Formula, Case, Functional, Remark, "O 1s binding energy (referenced to the vacuum level of the adsorbate-free surface, calibrated to one measured line) [eV]", Binding energy offset of the oxygen 1s photoemission peak from the substrate's own peak [eV], ΔBE_initial(O 1s) vs. substrate peak [eV], ΔBE_final(O 1s) vs. substrate peak [eV]
amorphous SiO₂ with a surface OH density of 4.1 nm⁻², "surface O atom (bonded to Si, and to Hf of the adsorbate; 0.3 Å below the adsorbate-free surface's top heavy atom; one of 2 alike) beside the adsorbed product of the step O-H* + O-Hf(OH)3* → (O)2Hf(OH)2* + H2O (earlier: HfCl4 binds at O-H and loses Cl as HCl, then H2O replaces the grafted group's Cl with OH, releasing HCl (three times)), θ = 0.69 nm⁻²", r2SCAN ΔSCF on r2SCAN+rVV10 geometries, "its lab check passed, but had no case like this; one small patch, and a learned potential made the glass; the surface is metastable, as it has a lower form; the product may have lower forms", 537.18, -1.03, -0.67, -0.36